- Sn4Ge11Si (P3m1, no. 156), neutral germanium-site vacancy (V_Ge) (site 1 of 11), 48-atom simulation cell: BEEF-vdW density of states within about 0.4 eV of the Fermi level 0.177 states/eV per atom
- Sn8Si7C (P1, no. 1): GGA-PBEsol density of states within about 0.4 eV of the Fermi level 0.187 states/eV per atom
- Fe3PtPd2Ni2 (Cm, no. 8), neutral palladium on the iron site (Pd_Fe) (next to 2 Fe, 4 Ni, 4 Pd and 2 Pt), 32-atom simulation cell: r²SCAN density of states within about 0.4 eV of the Fermi level 0.700 states/eV per atom, spin polarisation near the Fermi level -59.55 %, net spin moment of the cell 43.45 μB, largest spin moment on one atom 3.317 μB
- Pd3Au4AgSn8 (P-3m1, no. 164), neutral silver on the gold site (Ag_Au) (next to 1 Ag, 1 Pd and 6 Sn), 48-atom simulation cell: r²SCAN density of states within about 0.4 eV of the Fermi level 0.349 states/eV per atom
- Y3RuAl3Sn2 (P31m, no. 157): GGA-PBEsol density of states within about 0.4 eV of the Fermi level 0.391 states/eV per atom
- La3Cu2Zn7 (C2/m, no. 12): r²SCAN density of states within about 0.4 eV of the Fermi level 0.588 states/eV per atom
- Ba2Mg6SiGe2 (Amm2, no. 38): HSE density of states within about 0.4 eV of the Fermi level 0.300 states/eV per atom
- Ru2PtNiAl4 (P4mm, no. 99), manganese replacing ruthenium (Mn_Ru) (14-fold site), 1 of 8 replaced: GGA-PBEsol (remark: doubtful) density of states within about 0.4 eV of the Fermi level 0.410 states/eV per atom, net spin moment of the cell 3.061 μB